Calculated properties

compound	space group	method	result
V2SiO4	Fd-3m	r²SCAN+U	largest atomic magnetic moment 2.14 μB; magnetic polarization J 0.00 T; FM stabilisation energy against the most favourable competing order -350 meV per magnetic atom
V2CN	R-3m	r²SCAN	largest atomic magnetic moment 0.52 μB; magnetic polarization J 0.00 T; spin polarization ratio at the Fermi energy (absolute value) 0.0 %; FM stabilisation energy against the most favourable competing order -6 meV per magnetic atom